crystal; space group; system; functional; result
MgGa2S4; R-3m; -; r2SCAN+rVV10; "mass density 3.36 g cm⁻³; energy relative to competing phases 10 meV/atom; cohesive energy 3.96 eV per atom"
K5BN2Cl2; Immm; -; r²SCAN; "mass density 2.03 g cm⁻³; energy relative to competing phases 59 meV/atom; cohesive energy 3.44 eV per atom"
orthorhombic ScPtAl; Pnma, #62; -; PBE; ΔH_f -1.14 eV per atom
cubic PdPb2; Fm-3m, #225; wavelength: 633, thickness: 10; PBE, from the optical spectrum; intraband plasma frequency 6.99 eV